Relaxed structures from a DFT study of these cases:
- cleavage on the (110) plane of AlN (F-43m)
- the (110) surface of AlN (F-43m); cut between atomic planes 1.54 Å apart, with Al and N outermost on both sides

They can include metastable forms, forms that only their symmetry keeps from distorting, and reference structures, such as a clean host or a free molecule. Many lattices were held, and may come from another functional. Learned potentials proposed many of the starting structures, and made any amorphous part.

A slab (12 Al and 12 N atoms), relaxed in r2SCAN with the first 8 atoms held:
24
Lattice="3.0879 0 0 0 4.3669 0 0 0 29.5" pbc="T T F"
Al 0.001 0 12.426
N 1.545 1.092 12.426
Al 1.545 2.183 13.97
N 0.001 3.275 13.97
Al 0.001 0 15.514
N 1.545 1.092 15.514
Al 1.545 2.183 17.058
N 0.001 3.275 17.058
N 1.545 1.043 6.268
Al 0.001 0.177 6.444
Al 1.545 2.18 7.744
N 0.001 3.256 7.785
N 1.545 1.092 9.333
Al 0.001 4.365 9.348
Al 1.545 2.179 10.877
N 0.001 3.272 10.883
N 1.545 1.091 18.601
Al 0.001 4.366 18.606
Al 1.545 2.188 20.134
N 0.001 3.282 20.151
Al 0.001 0.006 21.739
N 1.545 1.081 21.699
Al 1.545 2.371 23.039
N 0.001 3.237 23.216
